Simulation summary

Compound; Symmetry; Case; Method; Result
monoclinic gold(II) sulfate; C2/c, no. 15; -; r²SCAN; distance to the next valence band of its spin 1.01 eV
tetragonal Ti2WGa2; P4/mbm, no. 127; -; r²SCAN; "colour CIELAB (L*) 75; colour CIELAB (a*) 0.00; colour CIELAB (b*) 0.00; colour CIELAB (C*) 0.00"
SrIrF6; R-3; -; r²SCAN; electron effective mass 16.00 m_e
monoclinic SrP7; P21/c, no. 14; -; r²SCAN; "nearest neighbours (P–P) 2.18 Å; nearest neighbours (Sr–P) 3.14 Å"
tetragonal Mg4RhAu3; P4/mmm, no. 123; -; r²SCAN; "unscreened plasma energy of free electrons 6.58 eV; least unscreened plasma energy over polarisations 6.30 eV; plasmonic quality −ε1/ε2 at 633 nm 1.5; sunlight absorbed by an opaque piece 21 %; daylight through a 10 nm film 26 %; width of hyperbolic range 0.00 eV"
monoclinic NpZrN2Te; P21/m, no. 11; -; r²SCAN; volume 19.7 Å³/atom
rhombohedral K3Tl3SnBr8; R-3m, no. 166; -; r2SCAN+rVV10; "mean Bader charge (K) 0.84 e; mean Bader charge (Tl) 0.68 e; mean Bader charge (Sn) 1.18 e; mean Bader charge (Br) -0.72 e"
monoclinic Co6NiPd; C2/m, no. 12; -; r²SCAN; "nearest neighbours (Co–Co) 2.43 Å; nearest neighbours (Co–Ni) 2.44 Å; nearest neighbours (Co–Pd) 2.54 Å"
CaB2S4; Pbcn; -; r2SCAN + SOC; r2SCAN gap with the coupling 2.38 eV
orthorhombic KHSiO3; Cmce, no. 64; -; HSE06; "calculated least direct gap 6.72 eV; calculated band gap with spin-orbit coupling 6.63 eV"
orthorhombic CsKCdH4; Cmcm, no. 63; -; r²SCAN; electron effective mass 0.58 m_e
monoclinic SrCa2LaTe4; P2/m, no. 10; -; r2SCAN+rVV10; calculated band gap with spin-orbit coupling 0.00 eV
rhombohedral Co2MnFe3(PO4)6; R3, no. 146; -; r2SCAN+U; "electron mass (in the ab plane) 36 m_e; electron mass (along c) 13 m_e"
La3Ga2Al3; Cmcm; -; r²SCAN; "mean Bader charge (La) 1.34 e; mean Bader charge (Ga) -1.94 e; mean Bader charge (Al) -0.05 e"
orthorhombic Sr2InGaSe5; Cmc21, no. 36; -; r2SCAN+rVV10; "electron mass (along a) 0.18 m_e; electron mass (along c) 0.62 m_e; electron mass (along b) 1.6 m_e"
monoclinic SnP4O12; C2/c, no. 15; -; r²SCAN; "field gradient Vzz (Sn) -9.26 ×10²¹ V/m²; field gradient's asymmetry (Sn) 0.68"
triclinic C6H18Cl2N2O2; P-1, no. 2; -; r2SCAN+rVV10; "electrons per atom (filled shells, C 2p) 2.9; band centre from the valence band top (filled shells, C 2p) -5.16 eV; electrons per atom (filled shells, H 1s) 0.6; band centre from the valence band top (filled shells, H 1s) -5.49 eV; electrons per atom (filled shells, O 2p) 4.8; band centre from the valence band top (filled shells, O 2p) -3.55 eV"
orthorhombic Y2Fe5C4; Fmmm, no. 69; -; r²SCAN; "reflectance (450 nm) 50 %; reflectance (550 nm) 50 %; reflectance (633 nm) 49 %; reflectance (650 nm) 49 %"
hexagonal ScIrIn; P-62m, no. 189; -; r²SCAN; "reflectance (450 nm) 50 %; reflectance (550 nm) 46 %; reflectance (633 nm) 43 %; reflectance (650 nm) 41 %"
GdNbO4; C2/c; -; r²SCAN; "quadrupole coupling size (Nb) 78.8 MHz; highest NQR line (Nb) 13.0 MHz"
tetragonal Ti2RhPd; P4/mmm, no. 123; -; r²SCAN; "absorption of a small sphere in water (400 to 700 nm) 14 μm²/μm³; absorption of a small sphere in water (700 to 1350 nm) 5.0 μm²/μm³"
Cs2TlCrF6; Fm-3m; -; r2SCAN+U; "energy above hull 0.0 meV/atom; density 5.48 g/cm³; formation energy with spin-orbit coupling -2.885 eV/atom"
tetragonal SnBiSb2; P4/mmm, no. 123; -; r2SCAN+rVV10; "electrons per atom (filled shells, Sn 5s) 1.6; band centre from the Fermi level (filled shells, Sn 5s) -6.90 eV; electrons per atom (filled shells, Sn 5p) 2.3; band centre from the Fermi level (filled shells, Sn 5p) -3.34 eV; electrons per atom (filled shells, Bi 6s) 1.9; band centre from the Fermi level (filled shells, Bi 6s) -11.06 eV"
orthorhombic BiMn2OsO8; Cmmm, no. 65; 189Os Mössbauer spectrum; r²SCAN; isomer shift against a source of ¹⁸⁹Ir (Os) -0.65 mm/s